DFT results

AuCu$_2$GeLa$_4$ [Pmm2] | optB88-vdW (remark: doubtful: it includes the strain energy of another functional's geometry) | mixing enthalpy with respect to Pmm2 La$_4$Au$_3$Ge and Pmm2 La$_4$Cu$_3$Ge: 6.056 meV/atom